DFT results

Within at 0 K, r2SCAN, Ta$_{3}$AcLa$_{2}$O$_{12}$ (space group Cmc2$_{1}$, No. 36) is found to have a max. clamped EO coefficient r$_{ij}$ of 17.08 pm/V, a clamped Pockels figure of merit n³r maximised over direction of 173.6 pm/V and a max. n³r^S/ε (ε parallel to the field) of 3.62 pm/V.
Cd$_{6}$K$_{2}$Te$_{7}$ (space group P4$_{2}$nm, No. 102) was studied in at 0 K, r2SCAN+rVV10, where its max. clamped EO coefficient r$_{ij}$ equals 1.67 pm/V, its clamped Pockels figure of merit n³r maximised over direction equals 29.9 pm/V and its max. n³r^S/ε (ε parallel to the field) equals 2.79 pm/V.
Within at 0 K, r2SCAN, PrK$_{2}$SbS$_{4}$ (space group C2, No. 5) is found to have a max. clamped EO coefficient r$_{ij}$ of 18.19 pm/V, a largest n³r at constant strain of 257.7 pm/V and a max. n³r^S/ε (ε parallel to the field) of 15.59 pm/V.
SnAl$_{2}$Te$_{4}$ (space group I4, No. 79) was studied in at 0 K, r2SCAN, where its max. clamped EO coefficient r$_{ij}$ equals 15.87 pm/V, its clamped Pockels figure of merit n³r maximised over direction equals 460.8 pm/V and its max. n³r^S/ε (ε parallel to the field) equals 21.03 pm/V.
Within at 0 K, PBEsol, AlLaN$_{2}$ (space group P2$_{1}$2$_{1}$2$_{1}$, No. 19) is found to have a max. clamped EO coefficient r$_{ij}$ of 1.40 pm/V, a largest n³r at constant strain of 25.9 pm/V and a max. n³r^S/ε (ε parallel to the field) of 1.43 pm/V.
Within at 0 K, r2SCAN, MgK$_{2}$GeO$_{4}$ (space group Pca2$_{1}$, No. 29) is found to have a max. clamped EO coefficient r$_{ij}$ of 1.26 pm/V, a clamped Pockels figure of merit n³r maximised over direction of 5.5 pm/V and a max. n³r^S/ε (ε parallel to the field) of 0.70 pm/V.
Within at 0 K, r2SCAN, VAg$_{2}$LiS$_{4}$ (space group Pmn2$_{1}$, No. 31) is found to have a max. clamped EO coefficient r$_{ij}$ of 2.97 pm/V, a largest n³r at constant strain of 74.1 pm/V and a maximum clamped electro-optic figure of merit n³r/ε (ε along the field) of 5.96 pm/V.
Within at 0 K, r2SCAN+rVV10, InGa3Se4 (space group P63mc) is found to have a max. clamped EO coefficient r$_{ij}$ of 0.76 pm/V, a largest n³r at constant strain of 11.3 pm/V and a maximum clamped electro-optic figure of merit n³r/ε (ε along the field) of 1.75 pm/V.